DFT results

Within rev-vdW-DF2 on r²SCAN+rVV10 geometries, one N2 molecule in amorphous Si2N2O (at one cell's bottleneck, in a ring of 6 Si, 5 N and 1 O atoms, centred 1.83 Å from the nearest atom of the undisturbed glass, closest contact N to N 2.33 Å) (remark: not checked against measurements; a learned potential made the glass; for the intact gas, which may also react with the glass) is found to have a permeation barrier (highest point on the lowest-barrier path through the glass, relative to the free gas) of 3.82 eV and an E_a for diffusion (highest transition state on the easiest route through the glass vs. the most stable site) of 2.91 eV.
Within PBE0-D3(BJ) on r²SCAN+rVV10 geometries, one HF molecule in OSG network (SiCOH) of composition Si27C18O45H54 with 1.5 silicon atoms per CH3 group (at one cell's bottleneck, centred 2.43 Å from the nearest atom of the undisturbed glass, closest contact H to H 2.20 Å) (remark: not checked against measurements; the glass is a bond-switching model; a lower path may be missing) is found to have a permeation barrier (highest point on the lowest-barrier path through the glass, relative to the free gas) of -0.17 eV and an E_a for diffusion (highest transition state on the easiest route through the glass vs. the most stable site) of 0.34 eV.
Within r²SCAN on r²SCAN+rVV10 geometries, one triplet O2 molecule in methyl-terminated OSG (SiCOH) with Me/Si = 1.0 (Si22C22O33H66 cell) (at one cell's bottleneck, centred 1.19 Å from the nearest atom of the undisturbed glass, closest contact O to H 2.53 Å) (remark: not checked against measurements; the glass is a bond-switching model; the search can miss sites where the gas takes an electron or reacts; what the saddle joins is unconfirmed; one of the path's saddles is unconfirmed, so the barrier may be too low; the top is approximate, as no saddle converged) is found to have a permeation barrier (highest point on the lowest-barrier path through the glass, relative to the free gas) of 0.28 eV and an E_a for diffusion (highest transition state on the easiest route through the glass vs. the most stable site) of 0.32 eV.
One He atom in Al2O3 glass (at one cell's bottleneck, in a ring of 5 Al and 5 O atoms, centred 1.58 Å from the nearest atom of the undisturbed glass, closest contact He to Al 1.74 Å) was studied in r²SCAN+rVV10 (remark: not checked against measurements; a learned potential made the glass; bonds of the glass change), where its permeation barrier (highest point on the lowest-barrier path through the glass, relative to the free gas) equals 1.94 eV, its E_a for diffusion (highest transition state on the easiest route through the glass vs. the most stable site) equals 1.83 eV and its change in the permeation barrier due to zero-point motion equals 0.09 eV.
Within r²SCAN on r²SCAN+rVV10 geometries, one He atom in densified amorphous SiO2 (at one cell's bottleneck, in a ring of 8 Si and 8 O atoms, centred 1.96 Å from the nearest atom of the undisturbed glass, closest contact He to O 2.23 Å) (remark: not checked against measurements; the glass is a bond-switching model) is found to have a permeation barrier (highest point on the lowest-barrier path through the glass, relative to the free gas) of 0.36 eV and an E_a for diffusion (highest transition state on the easiest route through the glass vs. the most stable site) of 0.37 eV.
One He atom in ZrO2 glass was studied in rev-vdW-DF2 on r²SCAN+rVV10 geometries (remark: not checked against measurements; a learned potential made the glass), where its median permeation barrier over 5 cells (highest point on the lowest-barrier path through the glass, relative to the free gas) equals 1.87 eV and its median of E_TS − E_min for diffusion over 5 cells (TS: highest point of the easiest path through the glass, min: lowest-energy site) equals 1.65 eV.
Within rev-vdW-DF2 on r²SCAN+rVV10 geometries, one H2O molecule in amorphous SiOCN with 11% H (modelled as Si40O40N18C10H14) (remark: not checked against measurements; the glass is a bond-switching model; for the intact gas, which may also react with the glass; in some cells the top is approximate, as no saddle converged) is found to have a median permeation barrier over 5 cells (highest point on the lowest-barrier path through the glass, relative to the free gas) of 0.19 eV and a median of E_TS − E_min for diffusion over 5 cells (TS: highest point of the easiest path through the glass, min: lowest-energy site) of 0.92 eV.
Within rev-vdW-DF2 on r²SCAN+rVV10 geometries, one N2 molecule in a-BN (sp²) (remark: not checked against measurements; the glass is a bond-switching model; for the intact gas, which may also react with the glass; may be too low, as a cell with no path isn't counted) is found to have a median permeation barrier over 3 cells (highest point on the lowest-barrier path through the glass, relative to the free gas) of 1.65 eV and a median of E_TS − E_min for diffusion over 3 cells (TS: highest point of the easiest path through the glass, min: lowest-energy site) of 1.55 eV.
One N2 molecule in phosphosilicate glass with one P to eight Si (modelled as Si32P4O74) (at one cell's bottleneck, in a ring of 9 Si and 9 O atoms, centred 1.45 Å from the nearest atom of the undisturbed glass, closest contact N to O 2.60 Å) was studied in r²SCAN on r²SCAN+rVV10 geometries (remark: not checked against measurements; the glass is a bond-switching model), where its permeation barrier (highest point on the lowest-barrier path through the glass, relative to the free gas) equals 1.24 eV and its E_a for diffusion (highest transition state on the easiest route through the glass vs. the most stable site) equals 1.33 eV.
Within PBE0-D3(BJ) on r²SCAN+rVV10 geometries, one N2 molecule in HfSiO4 glass (at one cell's bottleneck, in a ring of 3 Hf, 4 Si and 7 O atoms, centred 1.52 Å from the nearest atom of the undisturbed glass, closest contact N to Hf 2.27 Å) (remark: not checked against measurements; a learned potential made the glass) is found to have a permeation barrier (highest point on the lowest-barrier path through the glass, relative to the free gas) of 2.05 eV and an E_a for diffusion (highest transition state on the easiest route through the glass vs. the most stable site) of 2.36 eV.
Within r²SCAN on r²SCAN+rVV10 geometries, one HCl molecule in organosilicate glass (SiCOH) with 25% of its bridges as Si-CH2-Si (Si32C16O48H32 model) (at one cell's bottleneck, in a ring of 9 Si, 3 C and 6 O atoms, centred 0.81 Å from the nearest atom of the undisturbed glass, closest contact H to O 1.61 Å) (remark: not checked against measurements; the glass is a bond-switching model; the top is approximate, as no saddle converged) is found to have a permeation barrier (highest point on the lowest-barrier path through the glass, relative to the free gas) of 1.32 eV and an E_a for diffusion (highest transition state on the easiest route through the glass vs. the most stable site) of 1.56 eV.
Within r²SCAN+rVV10, one NH3 molecule in borophosphosilicate glass with three B and two P to 14 Si (modelled as Si28B6P4O75) (at one cell's bottleneck, in a ring of 8 Si, 1 B, 2 P and 11 O atoms, centred 2.25 Å from the nearest atom of the undisturbed glass, closest contact H to O 2.10 Å) (remark: not checked against measurements; the glass is a bond-switching model; the barrier is only a lower bound for its path; a lower path may be missing) is found to have a permeation barrier (highest point on the lowest-barrier path through the glass, relative to the free gas) of 0.08 eV, an E_a for diffusion (highest transition state on the easiest route through the glass vs. the most stable site) of 1.55 eV and a change in the permeation barrier due to zero-point motion of 0.08 eV.
One NH3 molecule in fluorinated silicate glass (SiOF) containing 7 at.% F (Si36F8O68 cell) was studied in r²SCAN on r²SCAN+rVV10 geometries (remark: not checked against measurements; the glass is a bond-switching model; in some cells a lower path may be missing), where its median permeation barrier over 5 cells (highest point on the lowest-barrier path through the glass, relative to the free gas) equals 0.43 eV and its median of E_TS − E_min for diffusion over 5 cells (TS: highest point of the easiest path through the glass, min: lowest-energy site) equals 0.72 eV.
One NH3 molecule in amorphous SiO2 with one OH group to six Si (modelled as Si36O75H6) (at one cell's bottleneck, in a ring of 10 Si and 10 O atoms, centred 2.21 Å from the nearest atom of the undisturbed glass, closest contact H to O 2.02 Å) was studied in r²SCAN on r²SCAN+rVV10 geometries (remark: not checked against measurements; the glass is a bond-switching model; a lower path may be missing), where its permeation barrier (highest point on the lowest-barrier path through the glass, relative to the free gas) equals 0.58 eV and its E_a for diffusion (highest transition state on the easiest route through the glass vs. the most stable site) equals 1.28 eV.
Within r²SCAN+rVV10, one HF molecule in hydrogenated amorphous carbon with 36 atomic percent hydrogen (simulated as C96H54) (at one cell's bottleneck, in a ring of 21 C atoms, centred 1.37 Å from the nearest atom of the undisturbed glass, closest contact H to H 1.56 Å) (remark: not checked against measurements; the glass is a bond-switching model) is found to have a permeation barrier (highest point on the lowest-barrier path through the glass, relative to the free gas) of 0.52 eV, an E_a for diffusion (highest transition state on the easiest route through the glass vs. the most stable site) of 1.15 eV and a change in the permeation barrier due to zero-point motion of 0.06 eV.
Within r²SCAN+rVV10, one Xe atom in amorphous SiCN:H dielectric whose H atomic fraction is 39% (represented by Si36N22C28H54) (at one cell's bottleneck, centred 2.03 Å from the nearest atom of the undisturbed glass, closest contact Xe to H 2.32 Å) (remark: not checked against measurements; the glass is a bond-switching model) is found to have a permeation barrier (highest point on the lowest-barrier path through the glass, relative to the free gas) of 1.52 eV, an E_a for diffusion (highest transition state on the easiest route through the glass vs. the most stable site) of 1.31 eV and a change in the permeation barrier due to zero-point motion of 0.01 eV.